Computed values

Compound  Symmetry  Case  Method  Result
Sc₅Ga₂Si  Fmmm  neutral scandium vacancy defect (VSc) (11-fold site), 32 atoms/cell  HSE06  mean density of states in a window of roughly ±0.4 eV centred on E_F 0.579 states/eV per atom
Sc2InN  Cmcm  (001) surface, 4.5 Å film  PBEsol  mean density of states in a window of roughly ±0.2 eV centred on E_F 0.627 states/eV per atom